First-principles data

Zr on the Hf sublattice at the 180° domain boundary on (010) in polar orthorhombic HfO2 (Pca2_1, No. 29), with the tetragonal pattern kept and the polar layers in register, at -1% biaxial strain across the polar axis, charge 0, defect at (0, 0, 0) of the non-polar parent's cell, one defect per 53 Å² of wall, wall moving with oxygen staying in its cation tetrahedron
functional: r²SCAN on r²SCAN+rVV10 geometries
remark: not checked against measurements
energy barrier for the domain wall to step through the defect in the easier direction: 0.184 eV
ΔE‡ of the domain-wall step through the defect, harder direction: 0.221 eV
largest overall uphill energy for the domain wall to get past the defect, easier of the two directions: 0.268 eV
ΔE_barrier for the DW to pass the defect, overall, harder direction: 0.271 eV
E_b of the pristine domain wall (same wall area): 0.235 eV

Mg substituting for Al paired with an N vacancy at the 180° domain wall on (10-10) in wurtzite AlN, zigzag IDB*, defect charge +2 e, positions (0.333, 0.667, 0) and (0.333, 0.667, -0.5) in fractions of the non-polar parent unit cell, 1 defect/93 Å² of domain wall, wall constrained to stay flat while moving
functional: r²SCAN on r²SCAN+rVV10 geometries
remark: not checked against measurements; uncorrected for its images' field, which can attract the wall
energy barrier for the domain wall to step through the defect in the easier direction: 2.111 eV
ΔE‡ of the domain-wall step through the defect, harder direction: 3.375 eV
largest overall uphill energy for the domain wall to get past the defect, easier of the two directions: 3.792 eV
ΔE_barrier for the DW to pass the defect, overall, harder direction: 3.839 eV

N in place of O at the 180° domain wall on (010) in polar orthorhombic (Pca21) HfO2, with the tetragonal pattern kept and the polar layers in register, charge -1, defect at (0.25, 0.75, 0.25) of the non-polar parent's cell, 3-fold O site, one defect per 106 Å² of wall, wall moving with oxygen staying in its cation tetrahedron
functional: HSE06 on r²SCAN+rVV10 geometries
remark: not checked against measurements; uncorrected for its images' field, which can attract the wall
energy barrier for the domain wall to step through the defect in the easier direction: 0.229 eV
ΔE‡ of the domain-wall step through the defect, harder direction: 0.232 eV
largest overall uphill energy for the domain wall to get past the defect, easier of the two directions: 0.660 eV
ΔE_barrier for the DW to pass the defect, overall, harder direction: 0.664 eV

B replacing Al at the 180° (21-30) DW in wurtzite-phase AlN, IDB* domain wall, kink-to-kink distance 2½ cells, step carried by the kinks already present, charge state q = 0, planar defect density of 1 per 82 Å² of wall
functional: r²SCAN on r²SCAN+rVV10 geometries
remark: not checked against measurements
energy barrier for the domain wall to step through the defect in the easier direction: 0.707 eV
ΔE‡ of the domain-wall step through the defect, harder direction: 0.711 eV
largest overall uphill energy for the domain wall to get past the defect, easier of the two directions: 1.251 eV
ΔE_barrier for the DW to pass the defect, overall, harder direction: 1.251 eV
E_b of the pristine domain wall (same wall area): 1.027 eV